Calculated properties

Q: What does PBEsol give for Pt$_8$Zr (I4/mmm)?
A: The near-Fermi-level density of states (DOS, window half-width ≈ 0.2 eV) is 0.910 states/eV per atom.